B2GP-PLYP-D3(BJ)//ωB97X-D3(BJ) predicts that the gas-phase dissociative ionization e⁻ + BMe2(OPh) → BMe2 + OPh⁺ + 2 e⁻ (remark: not checked against measurements) has a thermochemical threshold E_th(0 K) of 13.59 eV.
PBE0-D3(BJ)//ωB97X-D3(BJ) predicts that the gas-phase dissociative ionization e⁻ + SeH(hmds) → Se(hmds) + H⁺ + 2 e⁻ (hmds: bis(trimethylsilyl)amido) (remark: not checked against measurements) has a thermochemical threshold E_th(0 K) of 16.36 eV.
PBE0-D3(BJ)//ωB97X-D3(BJ) predicts that the gas-phase dissociative ionization e⁻ + Cu(acac)(thf) → Cu(acac) + THF⁺ + 2 e⁻ (acac: acetylacetonato, thf: tetrahydrofuran) (remark: not checked against measurements) has a thermochemical threshold E_th(0 K) of 9.92 eV.
r2SCAN-D4//ωB97X-D3(BJ) gives the gas-phase ion-pair formation e⁻ + Co(MeCp)(chd) → Co(MeCp)⁻ + chd⁺ + e⁻ (chd: 1,3-cyclohexadiene) (remark: not checked against measurements; the double hybrid and the other functionals disagree) a thermochemical threshold E_th(0 K) of 10.08 eV.
PBE0-D3(BJ)//ωB97X-D3(BJ) gives the gas-phase ion-pair formation e⁻ + V(NtBu)I3 → VI3⁻ + NtBu⁺ (rearranged) + e⁻ (remark: not checked against measurements; the double hybrid and the other functionals disagree) a thermochemical threshold E_th(0 K) of 6.37 eV.
ωB97M-V//ωB97X-D3(BJ) gives the gas-phase dissociative ionization e⁻ + Ti(NMe2)3(O2CH) → Ti(NMe2)3⁺ + O2CH + 2 e⁻ (remark: not checked against measurements) a thermochemical threshold E_th(0 K) of 10.69 eV.
B2GP-PLYP-D3(BJ)//ωB97X-D3(BJ) predicts that the capture of a free electron by vapor-phase Cr(C₆H₆)(CO)₂ with dissociation to Cr(CO)₂⁻ + C₆H₆ (remark: not checked against measurements; a ground state's spin is unsure; spin-contaminated) has a thermochemical threshold E_th(0 K) of 1.55 eV.
r2SCAN-D4//ωB97X-D3(BJ) predicts that the gas-phase dissociative electron attachment e⁻ + BMe2(SiMe3) → BMe2 + SiMe3⁻ (remark: not checked against measurements) has a thermochemical threshold E_th(0 K) of 2.63 eV.